tetragonal Al2Fe5V (space group No. 139)
functional: DFT-r2SCAN
volume: 12 Å³ per atom

Sc12Ni5Sn (space group Immm)
functional: DFT-r2SCAN
volume: 20 Å³ per atom